Crystal & Theory & Remark & Result \\
\hline
Pnma Ni2Ge(101) on I-42d CuPN2(100) & r2SCAN+rVV10 & - & d_min (film–substrate) 1.93 Å; interface dipole (ID) -0.14 eV \\
copper disulfide (100) [Pa-3] on top of K2MgH4 (001) [I4/mmm] & r2SCAN+rVV10 & this method failed a lab check: work of separation & separation work 0.32 J m⁻² \\
Ga2AsP (001) [P-4m2] [zincblende (100)] on top of holmium nitride (100) [Fm-3m] & r2SCAN+rVV10 & - & separation work 1.24 J m⁻²; d_min (film–substrate) 1.97 Å; interface dipole (ID) 1.79 eV \\
aluminum antimonide (110) [F-43m] on top of lanthanum gallate (001) [Pnma] & r2SCAN+rVV10 & - & separation work 1.37 J m⁻²; d_min (film–substrate) 1.75 Å; interface dipole (ID) 0.88 eV \\